compound & symmetry & system & theory & remark & result \\
\hline
Nb5Si3 & Fmmm & In substituting for Si (site 3 of 3), 1 in 12 & DFT (r2SCAN) & - & ΔE$_{sub}$ 3.04 eV \\
Li2WF6 & P-31m & neutral W interstitial, 27-atom cell & DFT-PBEsol & doubtful: the average over energy may be far from the value at the Fermi level itself, and can even change the other way & DOS within ~0.4 eV of E$_{F}$ 0.496 states/eV per atom \\
FeNi$_{6}$Ag & No. 123 & Cr on the Fe site, 1 in 4 & DFT (r2SCAN) & doubtful: the run may have ended in a false, metastable or unconverged electronic or spin state & DOS within ~0.4 eV of E$_{F}$ 0.865 states/eV per atom; spin polarization near E$_{F}$ -48.14 %; cell spin magnetic moment 25.98 μB \\
Ag8Zn2Ga & C2/m & (001) surface, 12.2 Å film & DFT-PBEsol & - & γ$_{surf}$ 1.24 J m-2 \\
4H-barium ruthenate & No. 194 & Ca on the Ba site (site 1 of 2), 1 in 8 & DFT (r2SCAN) & - & unit-cell edge length a 5.705 Å; lattice parameter c 9.484 Å; volume change per atom -1.002 % \\
Hf$_{4}$C$_{3}$S & No. 166 & - & DFT (r2SCAN) & - & DOS within ~0.4 eV of E$_{F}$ 0.306 states/eV per atom \\
Sc$_{2}$S$_{2}$Se(100) slab & No. 71 & 3.7 Å film & GAM & - & EA 4.11 eV \\
Y$_{5}$N & No. 166 & - & DFT-PBEsol & - & minimum optical phonon frequency ω$_{min}$ at the Γ point (imaginary modes negative) 33.47 1/cm \\
In8Te2Se3S3 & Pm & neutral H interstitial, 32-atom cell & r2SCAN+rVV10 & - & cell spin magnetic moment 0.926 μB; largest local spin magnetic moment μ$_{spin}$ 0.137 μB \\
BaCu$_{2}$In(10-10) slab & No. 194 & 3.9 Å film & TASK & doubtful & DOS within ~0.2 eV of E$_{F}$ 0.556 states/eV per atom \\
Rh$_{3}$NiGa$_{2}$ & No. 123 & - & hybrid DFT (HSE06) & - & theoretical electronic band gap 0.00 eV \\
Mo$_{2}$C (dimolybdenum carbide) & No. 162 & Cu on the Mo site, 1 in 18 & DFT-PBEsol & - & DOS within ~0.4 eV of E$_{F}$ 0.577 states/eV per atom \\